Simulation summary

gas-phase dissociation NiMe2 → NiMe + CH3 by B2GP-PLYP-D3(BJ)//ωB97X-D3(BJ) (remark: not checked against measurements; a ground state's spin is unsure; spin-contaminated) → BDE at 0 K 2.12 eV
the gas-phase dissociation Ti(SH)4 → Ti(SH)3 + SH by PBE0-D3(BJ)//ωB97X-D3(BJ) (remark: not checked against measurements) → BDE at 0 K 3.02 eV